| Crystal | Symmetry | Theory | Density [g/cm³] | Energy above competing phases [meV/atom] | Cohesive energy [eV/atom] | States at Fermi level [per eV per atom] |
|---|---|---|---|---|---|---|
| SrLaH<sub>4</sub> | P4/mmm | DFT-r2SCAN | 4.05 | 34 | 3.18 | 0.31 |
| LuTc4P2 | Cmmm | DFT-r2SCAN | 9.80 | 17 | 5.92 | 0.35 |